In4As3PS4 in Cm
functional: HSE06
remark: doubtful: it includes the strain energy of another functional's geometry
enthalpy of mixing ΔH_mix from the P21/m end members InAsS and InPS: -1.180 meV per atom